DFT results

With PBEsol, we obtain for the (101) surface of Cr2B (I4/mcm) (9.8 Å film) a surface energy of 3.87 J/m2.

Calculations on the (100) surface of TaNb2Mo3 (Cmm2) (9.6 Å film) with PBEsol yield a surface energy of 3.37 J/m2.

With PET-MAD-S 1.6 (machine-learned potential), we obtain for Nb3N(100) (Pnma, no. 62) (13.7 Å film) a surface energy of 2.47 J/m2.

Calculations on the (100) surface of BaBiS2F (P4/nmm) (8.4 Å film) with vdW-DF3-opt1 (remark: doubtful: it includes the strain energy of another functional's geometry) yield a surface energy of 0.50 J/m2.

With MACE-MPA-0 (machine-learned potential), we obtain for NiAl12(001) (Im-3, no. 204) (3.7 Å film) a surface energy of 0.96 J/m2.

With r2SCAN, we obtain for the (001) surface of Mg2La8In (C2/m) (15.2 Å film) a surface energy of 0.92 J/m2.

Calculations on V7Co6(10-11) (R-3m, no. 166) (4.0 Å film) with HSE06 (remark: doubtful: it includes the strain energy of another functional's geometry) yield a surface energy of 3.09 J/m2.

With PET-OMat-S (machine-learned potential), we obtain for the (100) surface of Pb4STe3 (C2/m) (7.3 Å film) a surface energy of 0.50 J/m2.

Calculations on Pd3Ag(0001) (P6_3/mmc, no. 194) (4.6 Å film) with EAM (force field) yield a surface energy of 1.34 J/m2.

Calculations on Y5Pd4In(101) (P4/mmm, no. 123) (6.9 Å film) with r2SCAN yield a surface energy of 1.40 J/m2.

With TM, we obtain for Cd2HgS3(010) (Cmc2_1, no. 36) (7.2 Å film) (remark: doubtful: it includes the strain energy of another functional's geometry) a surface energy of 0.33 J/m2.

With LDA, we obtain for MgAgCu2(100) (I4/mmm, no. 139) (9.6 Å film) (remark: doubtful: it includes the strain energy of another functional's geometry) a surface energy of 1.39 J/m2.

With r²SCAN+SOC, we obtain for Mg2In7(0001) (P-31m, no. 162) (14.6 Å film) a surface energy of 0.53 J/m2.

Calculations on the (100) surface of Ti4TaN4 (I4/m) (13.3 Å film) with MACE-MPA-0 (machine-learned potential) yield a surface energy of 2.06 J/m2.

With SevenNet-l3i5 (machine-learned potential), we obtain for AlB2(10-11) (P6/mmm, no. 191) (18.3 Å film) a surface energy of 1.28 J/m2.

With GAM, we obtain for Li2TiN2(11-20) (P-3m1, no. 164) (9.1 Å film) a surface energy of 0.96 J/m2.